| Compound | Case | Method | Remark | Energy of the substitutional C above the most stable state of C there [eV] | Energy of the interstitial C above the most stable state of C there [eV] |
|---|---|---|---|---|---|
| grain-boundary diffusion of C along the (101̄2)[12̄10] symmetric tilt boundary of hcp Ru | - | RPBE | the same calculation in r2SCAN missed its lab check | 1.45 | 0.00 |
| C diffusion along the coincidence interface of Rh(111) with Si-terminated 3C-SiC(111) | 4:3 supercell match, relative rotation 30°, with the strain (0.7% and 0.7%) applied to SiC | RPBE | the same calculation in r2SCAN missed its lab check; an idealized interface | 1.15 | 0.00 |
| diffusive transport of carbon along the Σ3[11̄0](111) symmetric tilt GB in rhodium (fcc) | - | DFT-PBEsol | the same calculation in r2SCAN missed its lab check | 1.45 | 0.00 |
| lattice diffusion of C in fcc Ag | - | DFT-PBEsol | the same calculation in r2SCAN missed its lab check | 0.91 | 0.00 |
| C diffusion along the coincidence interface of Rh(111) with O-terminated α-quartz SiO2(0001) | matched at 13:4 surface cells, rotated by 13.9°, SiO2 strained by -1.5% and -1.5% | RPBE | the same calculation in r2SCAN missed its lab check; an idealized interface | 0.55 | 0.00 |
| C diffusion along the Σ9 (114)[1-10] symmetric tilt grain boundary in bcc W | - | DFT-r2SCAN | this method missed its lab check | 2.58 | 0.00 |